According to HSEsol, TiO(SO4) (Pnma) has a formation energy of -2.24 eV/atom. In experiments on TiO(SO4) (phase not stated), the formation enthalpy is -1637 kJ/mol, or -2.4238 eV/atom (298 K).